Computed values

| crystal | symmetry | case | theory | remark | result |
|---|---|---|---|---|---|
| OH-terminated amorphous SiO2 (4.1 OH nm⁻²) | - | reaction O-H* + Hf(NMe2)4 → O-Hf(NMe2)3* + HNMe2 (Hf(NMe2)4 = tetrakis(dimethylamido)hafnium) at a full inhibitor layer of trimethoxy(phenyl)silane (bound by SiPh(OMe)3 + H* → SiC8H11O2* + CH4O; 2.1 per nm²), less one molecule per cell,, slab cell with a surface area of 1.45 nm² | ωB97M-V//r²SCAN+rVV10 | not checked against measurements; a higher saddle may lie on the way; an unconfirmed saddle; one patch of a glass that a learned potential made; the reference layer relaxed to a lower form; the slab has a lower form | ΔE‡ relative to the separated reactants -0.99 eV; transition-state energy relative to the adsorbed state 0.13 eV |
| bare (0001) face of ruthenium | - | reaction [C5H7O2]* + HfCp2Cl2 → Cl* + [C5H7O2]Hf(C5H5)2Cl* (HfCp2Cl2 = dichlorobis(cyclopentadienyl)hafnium) at a full inhibitor layer of acetylacetone (enol) (bound by Hacac → C5H7O2* + ½ H2; 2.5 per nm²), less one molecule per cell,, slab cell with a surface area of 1.57 nm² | optB88-vdW//r²SCAN+rVV10 | not checked against measurements | ΔE‡ relative to the separated reactants -0.49 eV; transition-state energy relative to the adsorbed state 0.64 eV; ΔE, separated reactants → adsorbed products -1.29 eV |
| ZrSiO4 | I41/amd | vacancy of Si, charge -1, spin 1/2, about C1 symmetry, nucleus: Zr with 8 O at 1.95 to 2.37 Å, 4.3 Å from the atom with the most spin | PBEsol on HSE06 geometries | the state is in doubt; the isotropic part lacks core polarization | b(⁹¹Zr) (axial hf coupling, A∥ = a + 2b) -0.88 MHz |
| hydroxylated monoclinic ZrO2(-111), with 4.5 bridging OH per nm², carrying the product of O-H* + Ru(EtCp)2 → O-Ru(EtCp)* + EtCpH | - | reaction Ru(EtCp)* + H2 → RuH* + EtCpH, 1.33 nm² cell, gas at 10 Pa | transition-state theory on r²SCAN+rVV10 | not checked against measurements; a lower path may exist; the precursor's own reaction is doubtful | Arrhenius activation energy of the surface reaction starting from the adsorbed state at 250 °C 1.27 eV; log10 of the pre-exponential factor for the reaction from the adsorbed state in s⁻¹ at 250 °C 12.9; log10 of the forward rate constant from the adsorbed state (s⁻¹) at 250 °C 0.7; log k_b (base 10, backward reaction, s⁻¹) at 250 °C 1.6; log10 of the forward rate per site in s⁻¹ at 250 °C, ignoring the reverse reaction -8.6 |